Simulation summary

compound  case  theory  remark  result
wurtzite GaN  interstitial Fe atom, charge +1, spin 3/2, about C3v symmetry, nucleus: N with 4 Ga at 1.94 to 2.09 Å and 1 Fe at 2.11 Å, 2.11 Å from the atom with the most spin, mean of 3 alike  PBEsol on HSE06 geometries  -  isotropic hyperfine parameter A_iso of ¹⁴N 4.35 MHz; ¹⁴N anisotropic hyperfine constant b (A∥ = a + 2b) 0.49 MHz; CQ(¹⁴N) 0.57 MHz; spin density integrated over the atom's Voronoi cell 0.052 electrons
bare Mo(110)  Si atom (in C2H6Si; bonded to 2 C, and to 3 Mo of the surface) of the adsorbed product of the step SiMe3* → SiMe2* + Me* (earlier: SiMe3(NMe2) dissociates at its bond to NMe2), coverage 0.89 per nm²  PBEsol ΔSCF on r²SCAN+rVV10 geometries  its lab check passed, but had no case like this; the product may have lower forms  Si 2p3/2 binding energy (referenced to the Fermi level, calibrated to one measured line) 99.40 eV
Al-doped ZnO (P63mc, 6.25% of Zn sites substituted, 2.6×10²¹ cm⁻³)  periodic array of neutral dopants, at the undoped r2SCAN lattice, no spin-orbit coupling  LAK on r²SCAN geometries  not checked against measurements  electron Fermi energy (EF − Ec) with the donors replaced by host atoms and their electrons compensated by jellium 1.746 eV
cleavage of the Ge–O bond in GeH₃-OH by aqueous HF₂⁻  3 further explicit waters, etchant at 1 mol/L, associative path  ωB97M-V/SMD//B3LYP-D4  this method missed its lab check; no saddle was found, so a constrained structure stands in for it  free energy of TS1 (Ge–F formation with H transfer) relative to the isolated reactants at 25 °C 55.9 kJ/mol; Gibbs free energy of TS2 (Ge–O bond cleavage) relative to the separated reactants at 25 °C 27.8 kJ/mol
CH₃N(CH₃)CHC(CH₂)O/Cu(111) adsorption system  -  RPBE//rev-vdW-DF2  the same calculation in rev-vdW-DF2 missed its lab check  energy of formation from CH₄(g), H₂O(g), NH₃(g) and H₂(g) 8.02 eV
outward diffusion of H at the Si-terminated PtSi(011) surface  axes b < a < c, 1.3 H atoms/nm², from its most stable site up to 2.37 Å deep to that on the surface  RPBE on rescaled rev-vdW-DF2 geometries  not checked against measurements; a host atom moved far off its site  overall energy barrier without zero-point correction 0.47 eV
CH₃CO* + O* → CH₂CO* + OH* on Ni(111)  -  harmonic transition-state theory on rev-vdW-DF2  this method missed its lab check on barriers; the barrier may be too low, as DFT didn't follow the whole path  log10 of the forward reaction rate per site in s⁻¹ at unit coverages and 200 °C 1.3; log10 of the forward reaction rate per site in s⁻¹ at unit coverages and 300 °C 3.2; log10 of the forward reaction rate per site in s⁻¹ at unit coverages and 400 °C 4.6; log10 of the reverse rate coefficient in s⁻¹ per surface site at 300 °C, for unit coverages of the reacting species 6.8
Ru atom dissolved interstitially in amorphous HfAl₂O₅  charge 0, mean over cells  HSE06 on r²SCAN geometries  not checked against measurements; a learned potential made the glass; an electronic state is unsure; a lower path may be missing; a saddle is unconfirmed  barrier for 10 Å migration out of its deepest site 3.04 eV
CHCHCHCHCH* formation from adsorbed cyclopentadienyl on Co(0001)  -  r²SCAN+rVV10//rev-vdW-DF2  not checked against measurements  reaction energy with each species adsorbed separately 0.16 eV
dissociation step *Rh(CH₂CHCH₂)(CH₂CHCH) → *Rh(CH₂CHCH₂) + *CH₂CHCH on the (211) facet of Rh  -  r²SCAN+rVV10//rev-vdW-DF2  this method puts whole depositions too far uphill; the slab's lower magnetic state isn't used  reaction energy with each species adsorbed separately -0.09 eV
hydroxylated m-ZrO₂(001), OH_br density = 7.5 nm⁻² (br = bridging)  reaction O-Hf(NEtMe)3* + H2O → O-Hf(NEtMe)2(OH)* + HNEtMe (co-reactant's ligand exchange; following O-H* + Hf(NEtMe)4 → O-Hf(NEtMe)3* + HNEtMe; the grafted Hf is bonded to two O and one OH of the surface), 1.07 nm² cell  RPBE//r²SCAN+rVV10  r2SCAN+rVV10 missed its lab check on barriers; a higher saddle may lie on the way; the barrier may be largely the molecule's release from another site  transition-state energy relative to the adsorbed state 0.72 eV; relative energy of the transition state (zero = separated reactants) 0.48 eV; reverse barrier from the adsorbed products 1.13 eV
GaN, layered hexagonal, buckling suppressed by constraint, Si dopant on 6.25% and compensating V_cation on 2.08% of cation sites  stress-free, one quasi-random Ga44Si3N48 cell  r²SCAN  not checked against measurements  energy relative to the wurtzite phase 464.9 meV per formula unit
amorphous InGaZnO₄ (a-InGaZnO₄)  O atom (bonded to 1 In, 1 Ga and 1 Zn; 3.51 Å from the defect) at an O vacancy (charge +2; the missing O was bonded to 1 Ga and 2 Zn; nearest metals Zn at 2.3 Å, Zn at 3.0 Å, Ga at 3.4 Å, Zn at 3.5 Å and Ga at 3.6 Å)  r²SCAN  not checked against measurements; a learned potential made the glass; includes a lasting rearrangement of the glass; without the cell's charged background, about 0.2 eV higher per unit of positive charge; with the core hole its sign may differ  O 1s binding energy shift without final-state effects, relative to the O average in the defect-free film 0.08 eV; initial-state O 1s core-level shift (CLS) from the same atom's binding energy in the pristine structure -0.19 eV
oxygen vacancy (V_O) close to the interface between amorphous HfO₂ and amorphous In₂O₃  6.5 Å into the amorphous In2O3 from interface 2, at a site bonded to 4 In  HSE06  one site in one model; one charge is only metastable; the glass itself may hold the carrier; not converged with the cell's size; a lower structure may be missing; this method missed its lab check  (+2/0) charge transition level above the VBM of amorphous HfO₂ 2.54 eV; thermodynamic transition level (+2/0), energy below the conduction band minimum of amorphous HfO₂ 3.02 eV
gaseous OsI2  name: osmium diiodide  PBE0-D3(BJ)//ωB97X-D3(BJ)  not checked against measurements; probably a little low, as the bonds to iodine come out too short  EA (vertical) 2.76 eV; negative-ion vertical detachment energy 2.83 eV
amorphous silicon oxycarbide with 9% C and no H (modelled as Si42C10O64)  one NH3 molecule, at one cell's lowest site, centred 2.31 Å from the nearest atom of the undisturbed glass, closest contact N to Si 2.00 Å  r²SCAN on r²SCAN+rVV10 geometries  not checked against measurements; the glass is a bond-switching model; for the intact gas, which may also react with the glass  E(host + dissolved gas) − E(host) − E(free gas) -0.86 eV